Calculations on Y₂IrNiAl in Imm2, no. 44 with DFT (r2SCAN) yield a near-Fermi-level density of states (DOS, window half-width ≈ 0.4 eV) of 0.696 states/eV per atom.

With DFT (LDA), we obtain for FeRh₄ZnIn₂ in P4/mmm, no. 123 a near-Fermi-level density of states (DOS, window half-width ≈ 0.4 eV) of 0.593 states/eV per atom, a near-EF spin polarization of -52.47 % and a maximum atom-resolved spin moment of 3.135 Bohr magnetons.

Calculations on Cu₂CdSiTe₄ in Aem2, no. 39 with r2SCAN+SOC yield a near-Fermi-level density of states (DOS, window half-width ≈ 0.4 eV) of 0.224 states/eV per atom.

Calculations on tellurium-site antimony in SnMoSe₃Te in P3m1, no. 156 (substituted fraction x = 1/4) with HSEsol yield a near-Fermi-level density of states (DOS, window half-width ≈ 0.4 eV) of 0.191 states/eV per atom.

With optB86b-vdW, we obtain for a neutral iridium vacancy in SrIr₂B₂ in Fddd, no. 70 (30-atom host supercell) a near-Fermi-level density of states (DOS, window half-width ≈ 0.4 eV) of 0.249 states/eV per atom.

With hybrid DFT (HSE06), we obtain for Mg₂Au₃Ag₃ in Immm, no. 71 a near-Fermi-level density of states (DOS, window half-width ≈ 0.4 eV) of 0.241 states/eV per atom.

Calculations on a neutral hydrogen interstitial in FeZnSnO₄ in Imma, no. 74 (28-atom host supercell) with hybrid DFT (HSE06) yield a near-Fermi-level density of states (DOS, window half-width ≈ 0.4 eV) of 0.047 states/eV per atom, a near-EF spin polarization of -6.15 %, a total spin magnetic moment of the cell of 16.05 Bohr magnetons and a maximum atom-resolved spin moment of 3.627 Bohr magnetons.

Calculations on a neutral platinum antisite on the molybdenum site (site 5 of 5) in WMo₈Pt₃ in P2/m, no. 10 (24-atom host supercell) with DFT (PBEsol) yield a near-Fermi-level density of states (DOS, window half-width ≈ 0.4 eV) of 0.779 states/eV per atom.

With mBEEF, we obtain for a neutral selenium vacancy (site 8 of 8) in Ta₃WSe₈ in Cm, no. 8 (36-atom host supercell) a near-Fermi-level density of states (DOS, window half-width ≈ 0.4 eV) of 0.338 states/eV per atom.

Calculations on a neutral copper vacancy in Sc₃Cu₂Ga₉ in Immm, no. 71 (42-atom host supercell) with r2SCAN+rVV10 yield a near-Fermi-level density of states (DOS, window half-width ≈ 0.4 eV) of 0.335 states/eV per atom.

With hybrid DFT (HSE06), we obtain for silver-site scandium in L1₂-ordered Pt₃Ag (substituted fraction x = 1/8) a near-Fermi-level density of states (DOS, window half-width ≈ 0.4 eV) of 0.631 states/eV per atom.

Calculations on V2MoCr in Fm-3m with WC yield a near-Fermi-level density of states (DOS, window half-width ≈ 0.4 eV) of 1.002 states/eV per atom.

Calculations on carbon-site sulfur in PuNiC₂ in Amm2, no. 38 (25% S doping) with DFT (r2SCAN) (remark: doubtful: the average over energy may be far from the value at the Fermi level itself, and can even change the other way) yield a near-Fermi-level density of states (DOS, window half-width ≈ 0.4 eV) of 0.676 states/eV per atom.

With N12, we obtain for TaRu₂Pt in P4/mmm, no. 123 a near-Fermi-level density of states (DOS, window half-width ≈ 0.4 eV) of 0.804 states/eV per atom.

With DFT (r2SCAN), we obtain for SrCa₂YPt in P4/mmm, no. 123 a near-Fermi-level density of states (DOS, window half-width ≈ 0.4 eV) of 0.762 states/eV per atom.

Calculations on gallium-site zinc in Zr₄GaGe₇ in C2, no. 5 (substituted fraction x = 1/4) with DFT (LDA) yield a near-Fermi-level density of states (DOS, window half-width ≈ 0.4 eV) of 0.252 states/eV per atom.